Compound, Case, Functional, Remark, Result
GeF₄ adsorbate on the (101) surface of α-cristobalite SiO₂ with a single silanol coverage of 4.9 per nm², molecularly adsorbed at 0.61 per nm², r2SCAN+rVV10, "at best metastable, as a reacted form is lower in r2SCAN+rVV10", "Bader charge on the adsorbate (net, positive for electron loss) -0.09 e; adsorbate-induced shift of the vacuum level 0.47 eV"
"Si dangling bond with mixed back-bonding (two C, one N) near nitrided-SiO2-covered 4H-SiC(11-20)", "0.6 Å into the 4H-SiC from interface 1, total charge 0, reaction: Si-H → bare Si + H in a nearby bond", RPBE, one path at one site in one model; the bonds that change differ from those named; the same calculation in HSE06 missed its lab check, forward energy barrier 3.04 eV; reverse energy barrier 0.51 eV; EFS − EIS 2.53 eV
the aqueous cleavage of the Si-O bond of Si(OH)F2-OSiH3 (a cluster model of SiO2) by water (helped by NH4⁺), "3 further explicit waters, etchant at 1 mol/L, an alternative to the lowest path found, associative path", ωB97M-V/SMD//B3LYP-D4, this method missed its lab check, activation free energy at 25 °C (largest rise from the reactants or any earlier minimum) 50.9 kJ mol⁻¹
gas-phase reaction MoOCl4 + SiF(OSiH3)3 → Mo(OSi(OSiH3)3)Cl4F, second reactant: a molecular model of a fluoride; surface modeled: silica, PBE0-D3(BJ)//ωB97X-D3(BJ), not checked against measurements, activation enthalpy at 298 K relative to the separated reactants on the singlet surface 117.6 kJ mol⁻¹